trigonal RbNp(PO₄)₂ (P3̄) by r2SCAN → valence-band separation Ev1 − Ev2 within the VBM spin channel 0.25 eV, energy separation between the spin-up and spin-down valence-band maxima 0.71 eV
monoclinic Li₃NpS₄ (P2/c) by r2SCAN → valence-band separation Ev1 − Ev2 within the VBM spin channel 0.23 eV
orthorhombic SrSbO₂Te (Cmcm) by r2SCAN → valence-band separation Ev1 − Ev2 within the VBM spin channel 0.00 eV
Ce2EuSi2S8 (Cc) by r2SCAN → valence-band separation Ev1 − Ev2 within the VBM spin channel 0.00 eV, energy separation between the spin-up and spin-down valence-band maxima 2.19 eV
monoclinic Ra₂CaPuO₆ (C2/m) by r2SCAN → valence-band separation Ev1 − Ev2 within the VBM spin channel 0.91 eV
tetragonal Fr₃Co₂F₇ (I4/mmm) by r²SCAN+U → valence-band separation Ev1 − Ev2 within the VBM spin channel 0.00 eV
monoclinic Sr₆ZnIr₂O₁₂ (C2/m) by r2SCAN → valence-band separation Ev1 − Ev2 within the VBM spin channel 0.00 eV
monoclinic SrCaNiWO₆ (Pc) by r²SCAN+U → valence-band separation Ev1 − Ev2 within the VBM spin channel 0.00 eV
K3Ce3NpS8 (R-3m) by r²SCAN+rVV10 → valence-band separation Ev1 − Ev2 within the VBM spin channel 0.00 eV, energy separation between the spin-up and spin-down valence-band maxima 2.07 eV
trigonal PtCrPaO₆ (P3̄1c) by r2SCAN → valence-band separation Ev1 − Ev2 within the VBM spin channel 0.14 eV
trigonal FeAsO₄ (P3₁21) by r²SCAN+U → valence-band separation Ev1 − Ev2 within the VBM spin channel 0.01 eV
rhombohedral Ba₃MnUS₆ (R3̄c) by r²SCAN+rVV10 → valence-band separation Ev1 − Ev2 within the VBM spin channel 0.13 eV
triclinic Mg₂MnAsO₆ (P1) by r²SCAN+U → valence-band separation Ev1 − Ev2 within the VBM spin channel 0.75 eV
trigonal RaNi₂F₆ (P3̄1m) by r²SCAN+U → valence-band separation Ev1 − Ev2 within the VBM spin channel 0.02 eV
monoclinic CmTaO₄ (P2/c) by r2SCAN → valence-band separation Ev1 − Ev2 within the VBM spin channel 0.03 eV
monoclinic K₂NiNp₃O₁₂ (C2/m) by r2SCAN → valence-band separation Ev1 − Ev2 within the VBM spin channel 0.32 eV, energy separation between the spin-up and spin-down valence-band maxima 0.20 eV
monoclinic SrLaVO₄ (Cc) by r²SCAN+U → valence-band separation Ev1 − Ev2 within the VBM spin channel 0.01 eV
triclinic NaCu₂UBr₈ (P1̄) by r²SCAN+U → valence-band separation Ev1 − Ev2 within the VBM spin channel 0.09 eV
tetragonal Zn₄MnSe₅ (I4̄) by r²SCAN+rVV10 → valence-band separation Ev1 − Ev2 within the VBM spin channel 0.00 eV
KVCl2F2 (Cmmm) by r²SCAN+U → valence-band separation Ev1 − Ev2 within the VBM spin channel 0.00 eV
monoclinic Na₂FeAlSi₄O₁₂ (C2) by r²SCAN+U → valence-band separation Ev1 − Ev2 within the VBM spin channel 0.10 eV
Sr3Fe2O5 (Cmmm) by r²SCAN+U → valence-band separation Ev1 − Ev2 within the VBM spin channel 0.15 eV
K2FeSnCl6 (P-1) by r²SCAN+U+rVV10 → valence-band separation Ev1 − Ev2 within the VBM spin channel 0.23 eV
trigonal La₃Al₂CrO₉ (P3̄m1) by r²SCAN+U → valence-band separation Ev1 − Ev2 within the VBM spin channel 0.02 eV